Simulation summary

trigonal WMo<sub>3</sub>Se<sub>3</sub>Te<sub>5</sub> [P3m1, #156] by rev-vdW-DF2 -> atomic volume 23.5 A^3/atom
triclinic C<sub>4</sub>Br<sub>4</sub>S<sub>3</sub> [P-1, #2], pressurized to 2 GPa by rVV10 -> atomic volume 20.3 A^3/atom